{"compound": "HfZrH4", "space_group": "C2/m", "system": "(010) surface, 5.3 Å film", "method": "DFT-PBE", "work function Φ [eV]": 2.73}
{"compound": "TiGeSi(010) surface", "space_group": "Fdd2, No. 43", "system": "10.8 Å thick", "method": "DFT-PBE", "work function Φ [eV]": 3.83}
{"compound": "Zr4GeSb7", "space_group": "Pm", "system": "neutral Sb vacancy (site 2 of 7), 24-atom cell", "method": "DFT-r2SCAN", "mean radial displacement of the defect's first coordination shell (positive outward) [Å]": 0.025, "maximum atomic displacement in the host lattice [Å]": 0.134}
{"compound": "BaZnAsF", "space_group": "P4/nmm, No. 129", "system": "V_Ba⁰, 32-atom simulation cell, with respect to the elemental phases", "method": "DFT-r2SCAN", "remark": "doubtful", "formation energy [eV]": 5.77}
{"compound": "trigonal magnesium antimonide", "system": "V_Mg⁰ (6-fold site), 45-atom supercell, Mg-rich conditions", "method": "PET-OMat-S (machine-learned potential)", "formation energy [eV]": 1.32}
{"compound": "InGaAlSb₃", "space_group": "Imm2, No. 44", "system": "Sbᵢ⁰, 30-atom simulation cell", "method": "DFT-HSE06", "remark": "doubtful", "net spin magnetization integrated over the cell [Bohr magnetons]": 1}
{"compound": "Sn2Ge3", "space_group": "Cm", "method": "DFT (LDA)", "density of electronic states g(E) within roughly 0.4 eV on either side of the Fermi level [states/eV per atom]": 0.069}
{"compound": "Pb2ScTaO6", "space_group": "Amm2", "method": "DFT-HSE06", "calculated width of the largest electronic gap close to E_F [eV]": 3.915, "calculated occupied-unoccupied gap [eV]": 3.915}
{"compound": "Co₂NiSi₆(112̄0) surface", "space_group": "P3̄m1, No. 164", "system": "3.8 Å thick", "method": "DFT-PBEsol", "density of electronic states g(E) within roughly 0.2 eV on either side of the Fermi level [states/eV per atom]": 0.491}
{"compound": "Li4NH", "space_group": "I41/a", "system": "(110) surface, 8.5 Å film", "method": "DFT-r2SCAN", "calculated minimum vertical band gap [eV]": 2.247}
{"compound": "GeSb₂S₂Te₂", "space_group": "R3m, No. 160", "method": "rev-vdW-DF2", "cell volume per atom [Å³ per atom]": 26.9}
{"compound": "4H-germanium(0001) surface", "system": "6.7 Å thick hydrogen-passivated film", "method": "rev-vdW-DF2", "electron affinity [eV]": 4.26}